DFT results

rutile TiO₂ with 2 Y_Ti and 1 V_O per 8-f.u. cell, lowest arrangement found, (110) film at +2% biaxial strain, space group Imm2, the ideal rutile cell's axes a ≤ b by LDA (remark: the same calculation in PBEsol on the r2SCAN+rVV10 structure missed its lab check; for one orientation of the dopants) => clamped-ion permittivity ε_∞,a 5.56, optical dielectric constant along the b axis 5.56, ε^∞_cc 6.13
anatase TiO2 with 4 Sc for Ti and 4 Sb for Ti in 8 formula units, lowest arrangement found, stress-free, space group I-4m2, the ideal anatase cell's axes a ≤ b by PBEsol (remark: the same calculation in PBEsol on the r2SCAN+rVV10 structure missed its lab check) => clamped-ion permittivity ε_∞,a 4.21, optical dielectric constant along the b axis 4.21, ε^∞_cc 4.13
a (111) superlattice of perovskite SrTiO3 and SrHfO3, 1 and 3 cation planes in turn, stress-free, space group P21/c, pseudocubic axes a ≤ b ≤ c by PBEsol (remark: the same calculation in PBEsol on the r2SCAN+rVV10 structure missed its lab check) => clamped-ion permittivity ε_∞,a 4.82, optical dielectric constant along the b axis 4.83, ε^∞_cc 4.83
rutile-type TiO₂ with 1 substitutional Ga on the Ti sublattice and 1 interstitial Li per 8-formula-unit cell, lowest arrangement found, stress-free, space group P-1, the ideal rutile cell's axes a ≤ b by PBEsol on r2SCAN+rVV10 geometries (remark: this method missed its lab check) => clamped-ion permittivity ε_∞,a 6.39, optical dielectric constant along the b axis 6.66, ε^∞_cc 7.75